Computed values

| Crystal | System | Functional | Remark | Valence band offset (VBM of 4H-SiC less that of amorphous SiO2) [eV] | Conduction band offset (CBM of amorphous SiO2 less that of 4H-SiC) [eV] |
|---|---|---|---|---|---|
| stack of nitrided SiO2 on 4H-SiC(11-20) | at interface 1 | r²SCAN | one small model of the interface; the same calculation in HSE06 missed its lab check | 2.12 | 1.64 |